Compound, System, Theory, Remark, Smallest bond length d(Ti–O) [angstrom], max. Ti-O bond distance [angstrom], Titanium–fluorine bond distance to the adsorbate [angstrom]
bare anatase-phase TiO₂ (101) substrate, "surface Ti atom (bonded to 5 O, and to F of the adsorbate; 0.7 Å below the adsorbate-free surface's top heavy atom; one of 2 alike) beside intact adsorbed SiF4, adsorbed at an areal density of 0.86/nm²", r2SCAN+rVV10, "at best metastable, as a reacted form is lower", 1.82, 2.11, 2.10